[r2SCAN+U] Hf4Mn3Li8O15 in No. 8: magnetisation μ₀M with spins free to rotate = 0.00 T, net magnetic moment per magnetic atom with unconstrained spin directions = 0.00 Bohr magnetons
[r2SCAN+U] ε-Fe2O3: magnetisation μ₀M with spins free to rotate = 0.12 T, ΔE = E(FM) − E(lowest order, noncollinear included) = 236 meV per magnetic atom
[r2SCAN meta-GGA] AlScMnYO6 in No. 157: magnetisation μ₀M with spins free to rotate = 0.00 T, net magnetic moment per magnetic atom with unconstrained spin directions = 0.00 Bohr magnetons
[r2SCAN+U] FeCsO2 in No. 4: magnetisation μ₀M with spins free to rotate = 0.00 T, net magnetic moment per magnetic atom with unconstrained spin directions = 0.00 Bohr magnetons
[r2SCAN meta-GGA] Fe3CdAg3F14 in No. 166: magnetisation μ₀M with spins free to rotate = 0.00 T, net magnetic moment per magnetic atom with unconstrained spin directions = 0.00 Bohr magnetons
[r2SCAN+U] Fe2MoO4 in C2/m: magnetisation μ₀M with spins free to rotate = 0.09 T, net magnetic moment per magnetic atom with unconstrained spin directions = 0.20 Bohr magnetons
[r2SCAN+U] W2Ni2Cu3CaO12 in No. 201: magnetisation μ₀M with spins free to rotate = 0.00 T, ΔE = E(FM) − E(lowest order, noncollinear included) = 3 meV per magnetic atom
[r2SCAN+U] FeF3 in P4332: magnetisation μ₀M with spins free to rotate = 0.00 T, net magnetic moment per magnetic atom with unconstrained spin directions = 0.00 Bohr magnetons